First-principles data

GGA-PBEsol gives the Sn₂V(0001) surface (space group No. 180) (9.7 Å thin film) (remark: doubtful) a surface energy γ of 1.03 J/m².

r²SCAN gives τ-AlMn (space group No. 123) a lattice parameter a of 2.722 Å and a cell length c of 3.619 Å. Measurements on it find a = 2.77, c = 3.54 Å (τ, tetragonally distorted CsCl type).